Computed values

| Compound | Space group | Case | Method | Result |
|---|---|---|---|---|
| Ga$_2$BP$_2$As | I-4m2, #119 | - | PET-OMat-S (machine-learned potential) | G$_H$ 54.40 GPa; E$_{Hill}$ 135.8 GPa; C$_{11}$ 168.7 GPa; C$_{12}$ 36.06 GPa; C$_{13}$ 60.46 GPa; C$_{33}$ 156.5 GPa |
| In$_2$MoO$_6$ | I-42m, #121 | - | GGA-PBEsol | G$_H$ 46.62 GPa; E$_{Hill}$ 126.4 GPa; C$_{11}$ 180.3 GPa; C$_{12}$ 138.9 GPa; C$_{13}$ 109.9 GPa |
| Fe$_3$PtPdNi$_7$ | Pmmm, #47 | - | SevenNet-l3i5 (machine-learned potential) | G$_H$ 81.50 GPa; E$_{Hill}$ 216.6 GPa; ν$_{VRH}$ 0.329; longitudinal wave velocity of the polycrystalline aggregate 5.582 km/s; aggregate shear-wave velocity V$_S$ 2.821 km/s; elastic-constant Debye temperature T$_D$ 412.6 K |
| Ir$_2$PtAl$_3$ | P4/mmm, #123 | - | SevenNet-l3i5 (machine-learned potential) | G$_H$ 48.22 GPa; E$_{Hill}$ 134.8 GPa; C$_{11}$ 289.8 GPa; C$_{12}$ 194.4 GPa; C$_{13}$ 192.5 GPa; C$_{33}$ 253.5 GPa |
| Rb$_3$NbO$_8$ | I-42m, #121 | - | GGA-PBEsol | G$_H$ 14.26 GPa; E$_{Hill}$ 37.18 GPa; C$_{11}$ 73.89 GPa; C$_{12}$ 23.58 GPa; C$_{13}$ 15.21 GPa |
| SrTeWO$_6$ | P3, #143 | using the BaTeWO$_6$ cell parameters | PET-OMat-S (machine-learned potential) | G$_H$ 20.60 GPa; E$_{Hill}$ 52.10 GPa; C$_{11}$ 99.39 GPa; C$_{12}$ 41.87 GPa; C$_{13}$ 8.90 GPa; C$_{33}$ 48.49 GPa |
| Co$_2$Pt$_5$Ni$_3$ | C2/m, #12 | - | PET-OMat-S (machine-learned potential) | G$_H$ 93.17 GPa; E$_{Hill}$ 241.2 GPa; ν$_{VRH}$ 0.294; longitudinal wave velocity of the polycrystalline aggregate 4.503 km/s; aggregate shear-wave velocity V$_S$ 2.431 km/s; elastic-constant Debye temperature T$_D$ 340.4 K |
| MnCo$_4$Al$_5$ | P4/mmm, #123 | - | SevenNet-0 (machine-learned potential) | G$_H$ 75.73 GPa; E$_{Hill}$ 199.4 GPa; C$_{11}$ 242.5 GPa; C$_{12}$ 154.4 GPa; C$_{13}$ 151.9 GPa; C$_{33}$ 232.9 GPa |